Calculated properties

formula & symmetry & functional & result \\
\hline
monoclinic Ba2 Be1 F6 & C2/c & DFT-r2SCAN & atomic volume 15.9 Å³/atom \\
tetragonal O3 Pb1 Te1 & P41 & DFT-HSE06 & calculated E_g^dir 4.14 eV \\
orthorhombic B3 Ge1 Na1 & Cmcm & DFT-r2SCAN & formation energy -0.13 eV/atom \\
monoclinic F6 Mg1 Sn2 & C2/c & DFT-PBE & total magnetic moment per atom 0.00 Bohr magnetons per atom \\
tetragonal Co1 Ni7 & P4/mmm & DFT-PBE & atomic volume 10.9 Å³/atom \\
Mo3Ga3GeSi2 & C2 & DFT-r2SCAN & calculated VBM–CBM gap 0.00 eV \\
rhombohedral Cs1 Lu1 O2 & R3m & r2SCANh & atomic volume 17.7 Å³/atom \\
WTe2 & Pmn21 & r2SCAN+rVV10 & total magnetic moment per atom 0.00 Bohr magnetons per atom \\